Calculated properties

Task: estimate the r2SCAN+rVV10 result for trigonal ordered CdTe0.8Se0.2 [P3m1, No. 156].
Answer: shear modulus 13 GPa and Young's modulus 36 GPa

Q: What does r2SCAN give for rhombohedral ZrNb2N2 [R-3m, No. 166]?
A: The shear modulus is 75 GPa and the Young's modulus is 205 GPa.

Task: estimate the r2SCAN result for orthorhombic La3BiO6 [Cmcm, No. 63].
Answer: shear modulus 37 GPa and Young's modulus 96 GPa

Q: What does r2SCAN+U give for orthorhombic Sr3Cu2O5 [Immm, No. 71]?
A: The shear modulus is 65 GPa and the Young's modulus is 163 GPa.

Task: estimate the r2SCAN+rVV10 result for MoSi2-type Ti2Pd [I4/mmm, No. 139].
Answer: shear modulus 68 GPa and Young's modulus 177 GPa

Q: What does r2SCAN give for monoclinic W17O47 [P2/m, No. 10]?
A: The shear modulus is 92 GPa and the Young's modulus is 236 GPa.

Task: estimate the r2SCAN+rVV10 result for rhombohedral Sb4Te2Se [R-3m, No. 166].
Answer: shear modulus 21 GPa and Young's modulus 51 GPa

Q: What does r2SCAN give for trigonal La2Pd6Zn [P-3m1, No. 164]?
A: The shear modulus is 33 GPa and the Young's modulus is 91 GPa.

Task: estimate the PBEsol result for trigonal Mn2Fe3Al4 [P-3m1, No. 164].
Answer: shear modulus 68 GPa and Young's modulus 179 GPa

Task: estimate the r2SCAN+rVV10 result for Rb2Nb3Cl9 [C2/m].
Answer: shear modulus 5 GPa and Young's modulus 13 GPa

Task: estimate the r2SCAN result for orthorhombic Tb2Co2In [Cmmm, No. 65].
Answer: shear modulus 39 GPa and Young's modulus 100 GPa

Task: estimate the r2SCAN result for V2WMo [Fm-3m].
Answer: shear modulus 63 GPa and Young's modulus 175 GPa